Within PBE+D3(BJ), a 2D sheet of SnPtS2Se2 (C2/m) (2 layers thick) is found to have a cleavage energy of 0.47 J/m².

Within r²SCAN+D3(BJ), a sheet of W4SSe7 (Cm) (1 layer) is found to have a cleavage energy of 0.45 J/m².

Within PBE+D3(BJ), a 2D sheet of hexagonal zinc thioindate (P63mc) (2 layers thick) is found to have a cleavage energy of 0.66 J/m².

Within PET-MAD-S 1.6+D3(BJ) (machine-learned potential), a sheet of Mo2SSe3 (P2/m) (1 layer) is found to have a cleavage energy of 0.42 J/m².